Relaxed structures from a DFT study of these cases:
- C on O's site with added H near the interface of amorphous Al2O3 on amorphous InGa3Zn2O8
- C on O's site near the interface of amorphous Al2O3 on amorphous InGa3Zn2O8

They can include metastable forms and reference structures, such as a clean host or a free molecule. Learned potentials proposed many of the starting structures, and made any amorphous part.

A periodic cell (Al52CGa30In10O157Zn20), relaxed in HSE06:
270
Lattice="11 0 0 0 11 0 0 0 25.3497" pbc="T T T"
Ga 8.382 3.922 0.227
O 7.869 9.37 0.229
O 0.297 9.902 0.282
In 2.553 3.889 0.424
Zn 7.518 0.325 0.696
Zn 3.631 0.64 0.684
O 5.618 7.183 0.716
Ga 9.591 9.086 0.916
Ga 5.554 5.243 0.999
Ga 3.459 7.327 1.027
O 3.696 5.457 1.145
O 5.806 3.192 1.221
O 8.955 5.471 1.156
In 10.979 6.189 1.223
O 1.521 7.709 1.195
O 8.993 2.83 1.597
Zn 10.935 2.877 1.641
O 0.359 0.993 1.743
O 2.997 2.273 1.671
O 3.305 10.075 1.757
Zn 1.452 9.669 1.898
O 8.972 10.533 2.136
O 6.265 0.354 2.201
O 0.748 4.479 2.31
O 9.856 7.79 2.302
Ga 6.005 2.097 2.643
O 5.967 5.507 2.848
Zn 8.284 6.362 2.773
O 3.933 7.772 2.819
Ga 10.282 0.373 3.112
O 7.25 7.947 3.156
Zn 8.686 3.579 3.297
In 7.268 9.969 3.43
Ga 2.806 1.988 3.452
Ga 5.608 7.274 3.461
Ga 3.852 9.809 3.482
O 0.357 9.825 3.582
O 4.616 2.542 3.885
O 0.903 6.729 3.903
Ga 10.664 8.076 3.945
O 7.23 2.427 3.983
Zn 4.739 4.588 3.979
O 2.89 0.321 4.134
Ga 1.214 4.809 4.056
O 9.903 1.79 4.264
O 8.674 5.166 4.304
Zn 2.757 7.106 4.368
O 5.429 9.627 4.389
O 1.69 2.913 4.534
O 3.027 5.177 4.65
O 8.534 10.623 4.962
O 2.974 8.879 5.07
Zn 1.611 10.301 5.096
Ga 8.209 1.448 5.252
O 5.135 7.11 5.281
Ga 5.4 2.41 5.603
O 9.895 7.965 5.581
O 5.847 4.223 5.71
Zn 10.666 2.814 5.764
O 0.399 4.645 5.76
Ga 4.652 8.775 6.039
O 6.548 1.098 6.156
In 7.782 4.857 6.176
O 8.681 2.786 6.539
In 2.318 3.833 6.505
Zn 10.613 6.276 6.518
Zn 4.757 5.787 6.629
O 0.512 10.3 6.617
O 3.948 2.417 6.747
In 8.905 9.436 6.66
O 4.492 10.369 7.026
O 6.909 9.035 7.207
O 0.858 2.349 7.312
O 1.151 7.093 7.359
O 9.062 5.691 7.488
Ga 6.268 10.751 7.477
Zn 1.529 0.531 7.693
O 3.34 5.116 7.712
Ga 0.741 8.782 7.686
O 6.213 5.872 7.916
O 4.152 7.95 7.899
O 8.593 0.131 8.055
Ga 4.367 1.888 8.449
O 10.007 8.891 8.442
In 7.936 2.137 8.522
Zn 2.615 6.681 8.632
O 6.032 1.149 8.74
Ga 3.801 9.716 8.688
O 1.957 9.503 8.82
O 3.08 0.703 8.897
Ga 0.204 2.594 9.045
In 6.077 7.731 8.954
Ga 5.554 4.747 9.297
Zn 8.787 5.011 9.261
O 7.148 3.866 9.365
O 9.559 3.115 9.549
O 0.136 0.765 9.566
O 4.346 3.289 9.648
O 1.345 3.868 9.621
O 5.444 9.671 9.621
Ga 9.5 10.848 9.709
Ga 9.513 7.924 9.905
O 7.749 7.524 10.17
O 4.997 6.154 10.342
Zn 1.765 10.905 10.317
O 9.988 6.215 10.381
O 1.843 6.931 10.48
Zn 6.279 0.143 10.634
O 8.185 0.917 10.563
Ga 2.774 3.227 10.601
O 9.935 9.475 10.978
In 0.689 5.291 11.207
O 2.884 9.699 11.307
O 2.236 1.645 11.393
In 9.015 2.586 11.71
O 2.669 4.584 11.829
Zn 8.304 6.462 11.799
Ga 2.273 8.09 11.827
O 5.183 0.883 12.01
Ga 4.291 5.613 11.968
O 10.957 3.392 12.143
O 8.393 4.652 12.157
Zn 3.525 0.117 12.44
Ga 0.931 1.633 12.74
O 3.643 7.225 12.829
Ga 10.056 9.209 12.839
O 10.16 1.088 12.984
Ga 5.815 2.273 13.009
C 5.135 4.116 12.959
O 8.639 7.971 12.995
O 0.721 8.303 13.04
O 7.64 2.455 13.316
O 0.349 5.673 13.324
O 1.849 0.125 13.482
Zn 3.335 3.604 13.658
Al 7.948 4.241 13.812
O 6.854 10.256 13.767
Al 0.12 4.053 13.915
O 6.121 4.621 13.858
O 1.502 2.842 14.033
Ga 7.364 8.599 14.162
Al 0.61 7.052 14.339
O 9.836 10.001 14.52
O 9.536 3.759 14.646
Al 3.784 7.48 14.623
Ga 9.653 0.894 14.77
O 7.833 5.761 14.833
O 5.899 7.631 14.913
O 5.525 1.652 14.955
O 3.4 9.282 14.999
Al 2.061 10.536 15.095
Al 6.522 0.174 15.188
O 2.11 6.843 15.162
Al 6.006 5.72 15.304
O 4.241 5.874 15.258
O 10.366 7.346 15.563
O 3.271 3.535 15.705
O 8.141 0.599 15.867
Al 1.602 2.581 15.893
O 0.829 4.33 15.859
Al 2.656 5.263 15.908
O 2.441 1.005 16.01
O 10.739 1.89 16.023
Al 8.752 6.626 16.039
O 8.208 8.42 15.97
Al 4.873 2.847 16.149
Al 10.096 9.059 16.065
O 0.808 9.739 16.071
O 5.823 9.96 16.317
Al 9.949 3.592 16.446
O 5.973 4.213 16.46
Al 4.179 9.49 16.59
Al 6.428 8.239 16.762
O 9.169 5.19 17.015
O 8.256 2.941 17.088
O 6.997 6.474 17.115
O 4.429 7.863 17.174
Al 7.448 4.498 17.377
Al 8.117 1.278 17.517
O 4.519 2.019 17.638
O 2.696 5.454 17.647
O 3.084 10.278 17.61
O 1.747 2.624 17.8
Al 1.361 9.704 17.769
Al 2.901 1.104 17.895
O 10.33 9.167 18.057
O 10.54 3.52 18.242
Al 3.135 7.106 18.174
O 1.619 8.039 18.224
O 6.694 0.647 18.325
Al 1.362 4.407 18.382
O 6.962 8.629 18.423
O 9.533 0.838 18.479
Al 0.113 1.838 18.515
O 1.083 0.257 18.587
O 0.291 5.795 18.623
Al 9.625 5.128 18.939
Al 7.416 6.934 18.919
Al 10.955 7.498 18.933
O 9.171 6.966 19.01
O 7.649 4.891 19.098
Al 5.324 1.627 19.201
Al 9.607 10.276 19.341
Al 6.531 10.127 19.392
O 3.603 1.001 19.642
O 4.9 9.42 19.727
O 3.639 6.863 19.821
O 6.129 2.997 20.119
O 2.043 4.292 20.092
O 6.134 6.538 20.094
O 0.638 1.932 20.244
O 8.116 10.082 20.228
Al 1.129 0.194 20.482
Al 6.313 4.788 20.521
O 5.912 0.552 20.628
O 2.269 9.808 20.594
O 9.912 4.785 20.666
O 0.346 7.577 20.659
Al 5.068 7.898 20.7
Al 3.936 10.553 20.679
Al 3.09 5.55 20.837
O 10.593 10.351 20.764
Al 1.438 3.076 21.252
O 4.514 4.649 21.398
Al 6.718 1.921 21.479
Al 0.171 5.902 21.511
Al 1.88 8.207 21.544
O 6.396 8.629 21.688
O 1.921 6.293 21.921
O 3.718 8.242 21.924
Al 7.756 9.614 21.908
O 8.395 2.389 21.991
O 7.328 4.925 22.044
Al 9.031 4.285 22.159
O 1.143 0.437 22.277
O 2.81 2.489 22.261
O 0.501 3.999 22.387
O 4.063 10.994 22.477
Al 10.766 10.205 22.593
Al 4.261 3.431 22.663
O 9.908 6.084 22.748
O 9.243 9.084 22.719
O 5.755 2.505 22.85
O 7.253 0.112 22.885
O 0.957 8.863 23.045
Al 2.614 0.859 23.05
O 5.122 6.425 23.424
Al 8.56 1.378 23.467
Al 6.684 5.782 23.466
Al 9.35 7.502 23.548
Al 4.315 7.932 23.522
Al 5.516 10.823 23.523
O 10.069 0.497 23.87
O 9.359 3.829 23.958
Al 0.126 3.975 24.07
O 7.691 7.124 24.057
O 5.468 9.174 24.18
O 4.132 3.496 24.424
O 2.192 0.554 24.698
O 2.983 8.019 24.669
Al 5.791 2.623 24.776
O 6.705 4.593 24.848
Al 1.159 8.398 24.788
O 5.217 0.881 24.906
O 7.616 1.939 24.868
O 1.005 5.156 25.01
O 10.371 7.716 24.981
O 0.595 2.595 25.065
Al 6.661 8.195 25.069
Al 0.478 0.753 25.222

A periodic cell (Al52CGa30In10O157Zn20, charge -1, net moment 1 μB), relaxed in HSE06:
270
Lattice="11 0 0 0 11 0 0 0 25.3497" pbc="T T T"
Ga 8.374 3.938 0.229
O 7.864 9.349 0.228
O 0.277 9.893 0.281
In 2.535 3.889 0.402
Zn 7.531 0.293 0.699
Zn 3.592 0.673 0.674
O 5.623 7.189 0.738
Ga 9.582 9.072 0.927
Ga 5.543 5.236 0.95
Ga 3.438 7.328 0.988
O 3.687 5.461 1.118
O 5.789 3.176 1.202
O 8.948 5.487 1.16
In 10.977 6.183 1.238
O 1.511 7.71 1.178
O 8.981 2.855 1.604
O 0.335 0.985 1.738
O 2.971 2.297 1.674
Zn 10.93 2.873 1.66
O 3.28 10.116 1.748
Zn 1.436 9.688 1.891
O 8.976 10.53 2.143
O 6.281 0.344 2.196
O 0.738 4.477 2.346
O 9.875 7.79 2.327
Ga 6.047 2.09 2.62
O 5.982 5.505 2.791
Zn 8.304 6.398 2.791
O 3.923 7.81 2.758
Ga 10.281 0.376 3.137
O 7.25 7.987 3.123
Zn 8.69 3.65 3.296
Ga 5.608 7.284 3.32
Ga 2.829 2.016 3.459
Ga 3.843 9.869 3.462
In 7.285 9.998 3.476
O 0.372 9.834 3.592
O 7.28 2.428 3.947
O 4.655 2.534 3.864
Zn 4.778 4.571 3.924
O 0.952 6.728 3.889
Ga 10.71 8.075 3.962
O 2.863 0.353 4.137
Ga 1.262 4.816 4.082
O 9.995 1.829 4.283
O 8.682 5.217 4.323
Zn 2.804 7.132 4.316
O 5.416 9.737 4.384
O 1.761 2.953 4.572
O 3.1 5.204 4.667
O 8.625 10.659 4.949
O 2.955 8.918 5.022
O 5.119 7.204 5.149
Zn 1.595 10.339 5.125
Ga 8.297 1.498 5.227
Ga 5.476 2.44 5.575
O 5.902 4.247 5.632
O 10.005 7.996 5.621
O 0.515 4.687 5.817
Zn 10.693 2.895 5.87
Ga 4.614 8.839 5.975
O 6.632 1.132 6.118
In 7.8 4.954 6.236
Zn 4.791 5.855 6.432
O 8.748 2.831 6.512
In 2.427 3.851 6.531
Zn 10.738 6.326 6.595
O 4.046 2.443 6.749
In 9.107 9.55 6.705
O 0.555 10.279 6.688
O 4.542 10.428 6.987
O 7.083 9.155 7.223
O 0.954 2.446 7.429
O 1.337 7.062 7.445
Ga 6.308 10.802 7.408
O 9.19 5.691 7.483
O 3.602 5.087 7.738
O 6.293 6.007 7.667
Zn 1.478 0.563 7.802
O 4.215 8.037 7.792
Ga 0.852 8.741 7.78
O 8.854 0.235 8.085
Ga 4.449 1.922 8.461
In 8.045 2.2 8.515
O 10.108 8.8 8.453
O 6.128 1.165 8.708
Zn 2.852 6.689 8.721
Ga 3.862 9.782 8.667
In 6.169 7.815 8.797
O 3.164 0.73 8.884
O 2.029 9.552 8.883
Ga 5.454 4.832 8.971
O 7.126 3.986 9.051
Ga 0.366 2.738 9.197
Zn 8.796 5.116 9.271
O 9.654 3.205 9.544
O 5.496 9.708 9.609
O 0.27 0.866 9.671
O 4.486 3.304 9.661
O 1.581 3.968 9.795
Ga 9.604 10.942 9.788
Ga 9.506 7.892 9.928
O 4.846 6.277 9.999
O 7.784 7.293 9.964
Zn 1.955 0.068 10.387
O 10.082 6.225 10.378
Zn 6.312 0.239 10.602
O 8.24 1.014 10.556
O 2.04 6.959 10.607
Ga 3.04 3.36 10.793
O 9.817 9.476 10.961
In 0.757 5.403 11.237
O 2.985 9.787 11.34
O 2.449 1.755 11.485
In 9.203 2.585 11.703
Ga 4.426 6.312 11.815
Zn 7.856 6.305 11.758
Ga 2.18 8.278 11.917
O 3.353 4.71 12.011
O 5.358 0.981 12.097
O 0.039 3.556 12.081
O 8.259 4.45 12.117
O 6.078 6.842 12.443
Zn 3.742 0.091 12.569
O 10.355 1.08 12.802
Ga 1.123 1.558 12.803
Ga 9.852 9.117 12.822
O 8.487 7.88 12.893
O 3.484 7.465 12.978
O 0.615 8.339 13.022
O 0.633 5.682 13.342
Ga 6.143 2.019 13.396
O 2.017 0.073 13.517
O 8.06 2.072 13.578
Ga 6.75 8.209 13.562
C 5.89 3.903 13.718
Zn 3.901 3.997 13.744
Al 7.95 4.112 13.829
O 6.544 9.987 13.781
Al 0.197 4.071 13.863
O 1.462 2.825 14.038
Al 0.654 7.091 14.344
O 9.709 10.068 14.382
Ga 9.448 0.99 14.557
O 9.594 3.93 14.585
O 7.674 5.662 14.773
Al 3.72 7.482 14.832
O 4.068 5.7 14.988
O 5.761 7.48 15.046
O 5.558 1.377 15.124
Al 5.867 5.501 15.055
O 3.364 9.29 15.099
Al 2.015 10.482 15.152
O 2.046 6.876 15.345
Al 6.508 10.844 15.29
O 10.278 7.335 15.387
O 3.271 3.431 15.626
Al 1.549 2.532 15.839
O 8.1 0.394 15.902
O 10.604 1.903 15.887
O 0.84 4.304 15.877
Al 2.532 5.168 15.886
Al 8.691 6.585 15.924
Al 9.917 9.061 15.883
O 0.66 9.702 16.043
O 2.337 0.953 16.058
O 8.23 8.353 16.073
Al 4.839 2.729 16.156
Al 9.898 3.576 16.385
O 5.869 4.18 16.423
O 5.755 9.784 16.467
Al 6.529 8.14 16.707
Al 4.094 9.377 16.723
O 8.17 2.917 16.952
O 9.14 5.179 16.957
O 4.16 7.673 17.047
O 7.002 6.403 17.162
Al 7.386 4.515 17.306
Al 8.06 1.249 17.455
O 2.64 5.328 17.632
O 4.422 1.964 17.662
O 2.948 10.204 17.652
O 1.652 2.575 17.79
Al 1.179 9.636 17.77
Al 2.791 1.04 17.91
Al 2.963 6.996 18.149
O 10.45 3.482 18.213
O 1.501 7.977 18.242
O 10.3 9.139 18.172
O 6.64 0.63 18.32
Al 1.289 4.343 18.37
O 6.882 8.544 18.443
O 9.454 0.843 18.485
Al 0.034 1.814 18.532
O 0.991 0.224 18.6
O 0.239 5.744 18.668
Al 9.563 5.067 18.939
Al 7.375 6.875 18.916
Al 10.859 7.463 18.971
O 7.613 4.779 19.072
O 9.113 6.887 19.096
Al 5.25 1.573 19.202
Al 6.475 10.075 19.343
Al 9.553 10.279 19.354
O 3.514 0.951 19.663
O 4.83 9.377 19.681
O 3.573 6.808 19.779
O 6.059 2.932 20.136
O 2.006 4.239 20.084
O 6.082 6.459 20.078
O 8.048 10.055 20.212
O 0.58 1.911 20.256
Al 1.076 0.166 20.483
Al 6.283 4.72 20.491
O 5.833 0.489 20.622
Al 5.015 7.84 20.633
O 2.202 9.766 20.616
O 9.87 4.711 20.678
O 0.279 7.539 20.696
Al 3.878 10.496 20.673
Al 3.047 5.505 20.82
O 10.517 10.368 20.795
Al 1.41 3.039 21.253
O 4.474 4.621 21.405
Al 6.667 1.846 21.473
Al 0.128 5.85 21.504
Al 1.826 8.161 21.537
O 6.339 8.567 21.655
O 1.885 6.252 21.91
O 3.684 8.187 21.888
Al 7.697 9.563 21.881
O 8.343 2.347 21.988
O 7.285 4.885 22.033
Al 8.974 4.224 22.15
O 1.101 0.416 22.285
O 2.785 2.451 22.264
O 0.497 3.974 22.397
O 4.015 10.938 22.484
Al 10.718 10.185 22.595
Al 4.234 3.395 22.655
O 9.189 9.058 22.716
O 9.884 6.045 22.762
O 7.204 0.082 22.86
O 5.72 2.454 22.85
Al 2.577 0.824 23.045
O 0.911 8.84 23.046
Al 6.66 5.768 23.441
Al 8.518 1.34 23.461
O 5.094 6.402 23.476
Al 9.334 7.478 23.542
Al 4.301 7.92 23.484
Al 5.475 10.805 23.518
O 10.028 0.474 23.88
O 9.327 3.795 23.953
O 7.668 7.105 24.041
Al 0.092 3.97 24.067
O 5.458 9.152 24.162
O 4.118 3.481 24.419
O 2.967 8.025 24.64
O 2.155 0.554 24.698
Al 5.773 2.587 24.769
O 6.702 4.585 24.836
Al 1.132 8.392 24.781
O 5.178 0.859 24.902
O 7.588 1.898 24.869
O 0.977 5.146 25.017
O 10.346 7.703 24.987
O 0.563 2.593 25.072
Al 6.652 8.182 25.057
Al 0.442 0.75 25.22

A periodic cell (Al52CGa30In10O157Zn20, charge -1, net moment 1 μB), relaxed in HSE06:
270
Lattice="11 0 0 0 11 0 0 0 25.3497" pbc="T T T"
Ga 8.377 3.908 0.227
O 7.874 9.338 0.243
O 0.306 9.881 0.292
In 2.55 3.869 0.411
Zn 7.53 0.294 0.682
Zn 3.622 0.617 0.682
O 5.616 7.162 0.718
Ga 9.601 9.058 0.928
Ga 5.55 5.218 0.99
Ga 3.466 7.314 1.031
O 3.694 5.439 1.133
O 8.954 5.464 1.137
O 5.801 3.158 1.214
In 10.98 6.167 1.215
O 1.525 7.685 1.192
O 8.989 2.818 1.596
Zn 10.935 2.866 1.647
O 0.359 0.981 1.748
O 2.996 2.259 1.665
O 3.322 10.047 1.757
Zn 1.468 9.643 1.908
O 9.002 10.51 2.144
O 6.285 0.321 2.179
O 0.743 4.475 2.321
O 9.88 7.764 2.319
Ga 6.02 2.059 2.635
O 5.972 5.477 2.835
Zn 8.301 6.329 2.778
O 3.95 7.759 2.826
Ga 10.308 0.352 3.137
O 7.265 7.923 3.143
Zn 8.695 3.521 3.326
Ga 5.625 7.242 3.445
In 7.308 9.95 3.422
Ga 2.823 1.979 3.452
Ga 3.883 9.788 3.489
O 0.391 9.807 3.599
O 4.639 2.504 3.885
O 0.961 6.737 3.931
O 7.243 2.352 3.985
Zn 4.766 4.545 3.982
Ga 10.698 8.059 3.96
O 2.909 0.306 4.113
Ga 1.251 4.812 4.059
O 9.921 1.775 4.282
O 8.667 5.129 4.298
Zn 2.809 7.118 4.444
O 5.478 9.663 4.379
O 1.719 2.916 4.531
O 3.068 5.176 4.653
O 8.571 10.585 4.975
O 3.072 8.89 5.109
Zn 1.675 10.277 5.119
Ga 8.22 1.403 5.285
O 5.189 7.124 5.277
Ga 5.432 2.361 5.612
O 9.919 7.941 5.592
O 5.869 4.184 5.69
Zn 10.671 2.827 5.798
O 0.434 4.647 5.76
Ga 4.834 8.829 6.056
O 6.585 1.083 6.229
In 7.781 4.868 6.188
O 8.71 2.765 6.54
In 2.341 3.836 6.519
Zn 4.777 5.785 6.595
Zn 10.671 6.272 6.562
O 0.576 10.319 6.629
O 3.961 2.414 6.74
In 8.871 9.361 6.673
O 6.851 8.985 7.129
O 4.561 10.402 7.063
O 0.884 2.379 7.347
O 1.206 7.118 7.377
O 9.109 5.651 7.464
Zn 1.548 0.561 7.719
O 3.372 5.137 7.697
Ga 0.786 8.808 7.708
Ga 6.343 10.731 7.658
O 6.239 5.83 7.867
O 4.219 7.975 7.971
O 8.474 0.06 8.094
Ga 4.375 1.906 8.446
O 10.047 8.928 8.449
In 7.963 2.182 8.514
Zn 2.699 6.714 8.662
Ga 3.848 9.745 8.7
O 6.054 1.244 8.795
O 3.108 0.711 8.917
O 2.001 9.508 8.861
In 6.096 7.693 9.001
Ga 0.27 2.625 9.11
Ga 5.565 4.727 9.259
Zn 8.799 5.12 9.297
O 7.189 3.899 9.428
O 9.594 3.131 9.509
O 0.138 0.76 9.563
O 5.584 9.782 9.567
O 4.382 3.29 9.659
O 1.474 3.859 9.658
Ga 9.497 10.823 9.716
O 7.909 7.314 9.908
Ga 9.648 7.877 9.92
O 4.98 6.126 10.276
O 10.198 6.191 10.281
Zn 1.794 10.911 10.339
O 1.973 7.003 10.508
O 8.207 0.945 10.574
Zn 6.248 0.322 10.709
Ga 2.875 3.234 10.71
O 9.917 9.455 10.989
In 0.866 5.346 11.18
O 2.99 9.759 11.339
O 2.241 1.636 11.421
In 9.021 2.62 11.636
Zn 7.991 6.521 11.777
Ga 2.351 8.151 11.888
O 10.971 3.406 12.001
O 2.793 4.538 11.967
O 5.157 1.206 12.058
O 8.44 4.699 12.122
Ga 4.878 6.098 12.146
O 6.264 7.324 12.24
Zn 3.559 0.225 12.469
Ga 0.951 1.627 12.783
Ga 10.028 9.147 12.872
O 10.144 1.179 12.998
O 3.593 7.294 12.985
O 8.659 7.954 13.032
O 0.751 8.314 13.044
Ga 5.827 2.457 13.245
O 7.67 2.53 13.343
C 5.535 4.491 13.297
O 0.482 5.655 13.308
O 1.853 0.135 13.504
Ga 6.886 8.418 13.552
Al 0.066 4.029 13.678
Zn 3.485 4.077 13.665
O 6.662 10.193 13.657
Al 8.064 4.254 13.765
O 1.349 2.882 14.09
Al 0.653 7.047 14.32
O 9.874 10.021 14.512
O 9.615 3.861 14.627
Ga 9.655 0.87 14.768
O 7.712 5.672 14.767
Al 3.736 7.492 14.815
O 5.508 1.601 14.974
O 5.835 7.564 14.977
O 3.38 9.322 15.019
Al 6.496 0.067 15.132
Al 5.915 5.619 15.103
O 4.125 5.728 15.102
Al 2.025 10.51 15.112
O 2.062 6.834 15.295
O 10.353 7.292 15.465
O 3.26 3.477 15.582
O 8.091 0.566 15.805
Al 1.554 2.55 15.891
Al 8.725 6.608 15.932
O 2.396 0.978 16.03
O 10.683 1.887 16.037
Al 2.562 5.207 15.963
Al 10.048 8.997 16.024
Al 4.826 2.8 16.146
O 8.302 8.375 16.076
O 0.778 9.688 16.086
O 0.895 4.304 16.182
O 5.943 4.181 16.31
O 5.807 9.904 16.303
Al 9.95 3.599 16.447
Al 6.586 8.24 16.632
Al 4.157 9.457 16.62
O 8.209 2.938 17.005
O 9.148 5.191 16.955
O 4.188 7.756 16.991
O 6.988 6.434 17.094
Al 7.41 4.524 17.286
Al 8.076 1.271 17.458
O 4.47 2.019 17.648
O 3.054 10.244 17.642
O 2.734 5.383 17.688
O 1.706 2.547 17.829
Al 1.309 9.654 17.787
Al 2.85 1.066 17.911
O 10.316 9.127 18.095
Al 3.05 7.061 18.164
O 6.656 0.632 18.289
O 10.459 3.479 18.262
Al 1.282 4.372 18.269
O 1.558 7.997 18.265
O 6.873 8.594 18.374
O 9.476 0.809 18.452
Al 0.066 1.806 18.522
O 1.029 0.209 18.606
O 0.236 5.769 18.618
Al 9.569 5.097 18.938
Al 7.368 6.912 18.867
O 7.606 4.831 19.042
Al 10.888 7.469 18.952
O 9.113 6.926 19.056
Al 5.296 1.598 19.197
Al 6.496 10.098 19.346
Al 9.576 10.251 19.329
O 3.581 0.964 19.647
O 4.87 9.389 19.715
O 3.613 6.85 19.803
O 1.984 4.266 20.048
O 6.101 2.964 20.116
O 6.11 6.503 20.068
O 8.075 10.018 20.194
O 0.587 1.893 20.257
Al 1.081 0.158 20.489
Al 6.299 4.757 20.487
O 5.907 0.519 20.607
O 2.227 9.772 20.598
O 9.869 4.751 20.668
O 0.298 7.544 20.679
Al 5.039 7.859 20.68
Al 3.894 10.506 20.672
Al 3.051 5.506 20.782
O 10.534 10.34 20.779
Al 1.412 3.058 21.218
O 4.48 4.622 21.369
Al 6.697 1.888 21.467
Al 0.145 5.859 21.499
Al 1.851 8.162 21.538
O 6.36 8.582 21.691
O 1.904 6.255 21.893
O 3.695 8.217 21.917
Al 7.726 9.568 21.882
O 8.372 2.356 21.987
O 7.301 4.895 22.03
O 2.785 2.464 22.242
Al 9.001 4.247 22.155
O 1.119 0.394 22.286
O 0.486 3.972 22.376
O 4.043 10.964 22.467
Al 4.239 3.407 22.64
Al 10.738 10.169 22.597
O 9.212 9.05 22.716
O 5.734 2.476 22.837
O 9.899 6.047 22.76
O 7.235 0.075 22.868
Al 2.594 0.837 23.04
O 0.933 8.826 23.047
O 5.104 6.393 23.43
Al 8.542 1.34 23.457
Al 6.669 5.757 23.453
Al 9.341 7.472 23.548
Al 4.309 7.909 23.508
Al 5.499 10.795 23.51
O 10.047 0.461 23.879
O 9.343 3.795 23.953
Al 0.111 3.951 24.058
O 7.679 7.096 24.053
O 5.464 9.149 24.178
O 4.12 3.472 24.406
O 2.183 0.542 24.694
O 2.984 8.004 24.667
Al 5.777 2.593 24.764
O 6.698 4.568 24.842
Al 1.159 8.378 24.789
O 5.197 0.856 24.89
O 7.602 1.903 24.858
O 0.997 5.128 25.002
O 10.364 7.699 24.984
O 0.577 2.574 25.063
Al 6.659 8.172 25.069
Al 0.471 0.732 25.227
